DFT results

[hybrid DFT (HSE06)] FePt2 (space group I41/amd), ferromagnetic (110) sheets with alternating magnetization: cell volume per atom = 15 Å3/atom
[DFT (PBEsol)] La2O6PtZn (space group R-3): lowest q = 0 optical phonon frequency ν_opt (minus sign if imaginary) = 45.05 1/cm
[rVV10] AuHf3N (space group Pm-3m), -2% equibiaxial strain in (110): DOS near EF (about ±0.2 eV) = 0.593 states/eV per atom, E_strained − E_unstrained = 12.95 meV atom⁻¹, ⟨σ∥⟩ (tension positive) = -6.067 GPa
[DFT (r2SCAN)] Al2NbPtTa4 (space group Pm): heat of formation = -0.4 eV/atom
[WC] FeLa2MgO6 (space group C2/m) (remark: doubtful: it includes the strain energy of another functional's geometry): heat of formation = -3.0 eV/atom
[HSE06+D3(BJ)] S3Se3SnZr2 (space group R3): onset energy of strong light absorption (abs. coeff. 10/μm) = 1.801 eV, reflectance R at λ = 589 nm = 35.55 %, index of refraction n for 589 nm light = 3.440, Im(ñ) at 589 nm = 1.279, index of refraction n for 193 nm light = 2.563, Im(ñ) at 193 nm = 2.029
[hybrid DFT (HSE06)] Ga2Ni2Sr (space group P4/nmm) (remark: without LO-TO splitting): highest-frequency Γ mode without LO–TO splitting = 216 1/cm
[optB88-vdW] Ir8Ni3 (space group C2/m), under uniaxial strain of +1.5% in the [001] direction: computed bandgap energy = 0.0 eV
[DFT (r2SCAN)] Cu3LuNi4O12 (space group Im-3): heat of formation = -1.2 eV/atom
[HSE03] SnTi2 (space group P63/mmc): B0 = 127 GPa
[hybrid DFT (HSE06)] GaSnBi (space group I4mm), -0.5% biaxial strain in the (100) plane: DOS near EF (about ±0.2 eV) = 0.389 states/eV per atom, mean Fermi speed = 13.26 10⁵ m/s, E_strained − E_unstrained = 0.293 meV atom⁻¹, ⟨σ∥⟩ (tension positive) = -0.358 GPa
[DFT (PBEsol)] C2CrMo3N2 (space group P-6m2): DOS near EF (about ±0.2 eV) = 0.364 states/eV per atom